Calculated properties

Task: estimate the r²SCAN result for Al4NP3 in Amm2 (at 8 GPa).
Answer: maximum first-shell bond length around aluminum 2.239 Å and change in cell volume -6.620 %

Q: What does vdW-DF3-opt1 give for monoclinic ordered ZrS1.5Se0.5 in Pm, monoclinic?
A: The average volume per atom is 22.8 Å³/atom.

Task: estimate the GGA-PBEsol result for monoclinic Fr2Li3I2Br3 in C2/m, monoclinic.
Answer: average volume per atom 33.8 Å³/atom

Task: estimate the HSE result for monoclinic Cu2CdSiSe2Te2 in C2, monoclinic.
Answer: Cu–neighbour distance averaged over the 4 closest atoms 2.523 Å

Q: What does AM05 give for cubic ZrV3Ru4 in Im-3m, cubic?
A: The average DOS within approximately ±0.4 eV of the Fermi level is 1.429 states/eV per atom, the near-E_F spin polarization is 28.60 % and the largest atomic spin magnetic moment is 0.584 μ_B.

Task: estimate the r²SCAN result for orthorhombic ordered Ga0.2Al0.8Sb in Imm2, orthorhombic (remark: without LO-TO splitting).
Answer: highest phonon wavenumber at q = 0 (without LO–TO splitting) 324 cm-1

Q: What does r²SCAN give for tetragonal Ti2Rh in I4/mmm, tetragonal (-1.2% (001) biaxial strain)?
A: The calculated band gap is 0.00 eV.
In experiments on unstrained Ti2Rh (phase not stated), the band gap is 0 eV (a metal, no gap).

Task: estimate the Stillinger-Weber (force field) result for monoclinic CdHgZn4Se2Te4 in P2, monoclinic (remark: doubtful: it relaxed to a cell whose proportions differ from the given one's by over 8%).
Answer: max. Γ phonon freq. (computed cell) 269.5 cm-1 and ΔH_mix relative to CdZn2SeTe2 (P2) and HgZn2SeTe2 (P2) 0.085 meV/atom

Q: What does r²SCAN give for orthorhombic W2Nb2CN3 in Amm2, orthorhombic?
A: The electron-phonon coupling parameter is 0.280 and the electronic mean free path at T = 300 K is 11.30 nm.

Q: What does MS-PBEl give for A15 V3Si (under uniaxial strain of -1% in the [110] direction)?
A: The calculated band gap is 0.00 eV.
As measured, unstrained V3Si (Pm-3n) has a band gap of 0 eV (a metal, no gap).

Q: What does r²SCAN give for monoclinic SnHgTeSe in Cm, monoclinic (remark: without LO-TO splitting)?
A: The highest phonon wavenumber at q = 0 (without LO–TO splitting) is 158 cm-1.

Task: estimate the r²SCAN result for cubic Hf2MnRu in Fm-3m, cubic (remark: without LO-TO splitting).
Answer: highest phonon wavenumber at q = 0 (without LO–TO splitting) 219 cm-1

Task: estimate the HSE result for Zn2Sn2S3Se in Cm.
Answer: calculated minimum direct energy gap 2.257 eV and harmonic average of the effective mass of holes over crystal directions 1.008 m₀

Q: What does r2SCAN+SOC give for orthorhombic HfTiZr2N in Pmmm, orthorhombic?
A: The average DOS within approximately ±0.4 eV of the Fermi level is 0.862 states/eV per atom and the ΔH_mix relative to Hf2Zr2N (P4/mmm) and Ti2Zr2N (P4/mmm) is -2.495 meV/atom.

Task: estimate the GGA-PBEsol result for monoclinic CuAl3 in P2/c, monoclinic.
Answer: electron-phonon coupling parameter 0.397 and electronic mean free path at T = 300 K 14.25 nm

Task: estimate the r²SCAN result for trigonal Cd2ZnSSe2 in P3m1, trigonal (remark: without LO-TO splitting).
Answer: highest phonon wavenumber at q = 0 (without LO–TO splitting) 305 cm-1